formula & system & method & remark & charge transition level above the a-La$_2$O$_3$ VBM for +2 → +1, at the fixed geometry of the initial charge state [eV] & E$_{rel}$ (q: +2 → +1, after the vertical transition) [eV] & charge transition level above the a-La$_2$O$_3$ VBM for +1 → +2, at the fixed geometry of the initial charge state [eV] & E$_{rel}$ (q: +1 → +2, after the vertical transition) [eV] & ΔQ (+2/+1) [amu^½ Å] \\
\hline
oxygen vacancy near the a-La$_2$O$_3$/a-SiO$_2$ interface & distance to interface 1 = 4.4 Å, in a-SiO$_2$, Si coordination number 2 & HSE06 & one site in one model; includes a wider rearrangement of the stack; not converged with the cell's size; an unsure charge correction; this method missed its lab check & 4.63 & 2.53 & 0.20 & 1.90 & 4.2 \\